Computed values

With MACE-MPA-0 (machine-learned potential), we obtain for trigonal ordered In0.75Al0.25P0.5Sb0.5 in No. 156 a bulk modulus of 53 GPa.
With PET-MAD-S 1.6 (machine-learned potential), we obtain for tetragonal Mg5PdSn in No. 123 a bulk modulus of 51 GPa.
Calculations on cubic Hf3NTa in No. 221 with GGA-PBEsol yield a bulk modulus of 181 GPa.
Calculations on rhombohedral AsCuSiTe in No. 160 with SevenNet-0 (machine-learned potential) yield a bulk modulus of 57 GPa.
Calculations on monoclinic ordered Cs0.4Li0.6I in No. 12 with r²SCAN yield a bulk modulus of 12 GPa.
Calculations on orthorhombic ordered InP0.8As0.2 in No. 44 with GGA-PBEsol yield a bulk modulus of 64 GPa.
Calculations on orthorhombic CuIr2Y2 in No. 71 with GGA-PBEsol yield a bulk modulus of 137 GPa.
Calculations on rhombohedral CaCuGaSr in No. 160 with SevenNet-l3i5 (machine-learned potential) yield a bulk modulus of 26 GPa.
Calculations on ZrTi2Co6Ge3 in Immm with GGA-PBEsol yield a bulk modulus of 200 GPa.
Calculations on monoclinic B4Pd7Pt in No. 8 with MACE-MPA-0 (machine-learned potential) yield a bulk modulus of 189 GPa.
Calculations on tetragonal ordered GaAs0.8Sb0.2 in No. 119 with PET-OMAD-S (machine-learned potential) yield a bulk modulus of 59 GPa.
Calculations on trigonal Mg2GeO4 (magnesium orthogermanate) in No. 164 with GGA-PBEsol yield a bulk modulus of 113 GPa. As measured, Mg2GeO4 (phase not stated) has a bulk modulus of 179 GPa.
With MACE-MPA-0 (machine-learned potential), we obtain for rhombohedral Br3H4NSn in No. 146 a bulk modulus of 11 GPa.
Calculations on tetragonal La4O4Pb3Si in No. 107 with GGA-PBEsol yield a bulk modulus of 65 GPa.
Calculations on BeHg3S4 in I-42m with PET-OMat-S (machine-learned potential) yield a bulk modulus of 58 GPa.
With PET-OMAD-S (machine-learned potential), we obtain for cubic Li7Zn in No. 225 a bulk modulus of 20 GPa.